First-principles data

DFT (r2SCAN) run on Pu3Cu2Si3 in Cmcm finished: mass density = 10.29 g/cm3, energy relative to competing phases = 23 meV/atom, E_coh per atom = 4.46 eV per atom, density of states at the Fermi energy = 0.76 per eV per atom
r²SCAN0 run on zircon-type HfSiO₄ finished: magnetic moment per atom = 0.00 μB per atom
DFT (r2SCAN) run on Mg1 N3 Ta2 in P6₃/mcm, (112̄1) facet finished: surface energy γ = 2.64 J/m^2
r²SCAN+rVV10 run on B2 C6 Ca1 in P6/mmm, (0001) facet finished: E_vac − EF = 2.60 eV
DFT (r2SCAN) run on As2 Ca1 Ni4 in P4₂/mnm, (221) facet, non-spin-polarized finished: surface energy γ = 1.26 J/m^2
r²SCAN+DMFT at 600 K with a fixed double counting, paramagnetic run on Ga1 Ge3 Ni2 in P4̄m2, double counting: fixed, bands: r2scan, kelvin: 600 finished: energy gap from paramagnetic DMFT = 0.0 eV, effective mass enhancement from dynamical mean-field theory = 1.10, DMFT electronic specific heat coefficient per formula unit = 5.6 mJ/(mol K²), largest long-lived local moment along one axis in paramagnetic DMFT = 0.00 μ_B, maximum instantaneous local moment along a single axis (DMFT) = 0.98 μ_B
DFT (r2SCAN) run on C2 Ti3 Zn1 in P6₃/mmc finished: magnetic moment per atom = 0.00 μB per atom
DFT (r2SCAN) run on Bi1 Cu3 S4 in Pmn2₁, (230) facet finished: E_vac − EF = 5.33 eV